{"formula": "(11-21) Sc₂Fe₃Al surface", "sg": "P6₃/mmc", "xc": "r²SCAN", "surface energy γ [J/m²]": 1.98}
{"formula": "HfZrC", "sg": "C2/m", "xc": "GGA-PBEsol", "elastic shear modulus [GPa]": 75, "Young's modulus E [GPa]": 189}